Within r2SCAN+rVV10, tetragonal Ca5Bi3F (space group I4/mcm, no. 140) is found to have a mean Bader charge (Ca) of 1.40 e, a mean Bader charge (Bi) of -2.04 e and a mean Bader charge (F) of -0.91 e.

monoclinic Mg8PtBi2 (space group C2/m, no. 12) was studied in DFT-r2SCAN, where its mean Bader charge (Mg) equals 1.17 e, its mean Bader charge (Pt) equals -4.57 e and its mean Bader charge (Bi) equals -2.38 e.

Within DFT-r2SCAN, rhombohedral Ni2AuGe4 (space group R-3m, no. 166) is found to have a mean Bader charge (Ni) of -0.27 e, a mean Bader charge (Au) of -0.50 e and a mean Bader charge (Ge) of 0.26 e.

Within DFT-r2SCAN, D022 TaNi3 is found to have a mean Bader charge (Ta) of 1.33 e and a mean Bader charge (Ni) of -0.44 e.